Computed values

When Si diffusing by the vacancy mechanism in cubic ScAl in No. 221 (substitutional on the Al site, paired with an Al vacancy, chemical potentials limited by the elemental phases or spontaneous vacancy formation, competing compounds neglected) is calculated with optB86b-vdW on r2SCAN geometries (remark: the same calculation in r2SCAN missed its lab check; the whole cell distorts, so it may depend on the cell's size; an upper bound; diffusion in real samples may be far faster), the Q with thermal equilibrium vacancies (Sc-rich limit) is 2.75 eV and the Q with thermal equilibrium vacancies (Al-rich limit) is 3.70 eV.